According to DFT (LDA), BaTiO3 perovskite ((110) epitaxial film at a biaxial misfit strain of 0%, R3m phase, pseudocubic axes chosen so that a ≤ b) (remark: the same calculation in r2SCAN+rVV10 missed its lab check; the cell is polar, so this may be a frozen ferroelectric's response; r2SCAN+rVV10 missed a lab check of how strain shifts anatase's soft mode) has a soft-mode fraction of the ionic dielectric tensor component ε_ion,aa of 0.72 and a soft-mode fraction of the ionic dielectric constant along b of 0.72. According to DFT (LDA), the rutile polymorph of TiO2 ((111) thin film, 0% in-plane biaxial strain, P42/mnm structure, parent rutile axes a ≤ b) (remark: the same calculation in r2SCAN+rVV10 missed its lab check; r2SCAN+rVV10 missed a lab check of how strain shifts anatase's soft mode; undoped rutile TiO2 comes out much too soft) has a soft-mode fraction of the ionic dielectric tensor component ε_ion,aa of 0.97 and a soft-mode fraction of the ionic dielectric constant along b of 0.97.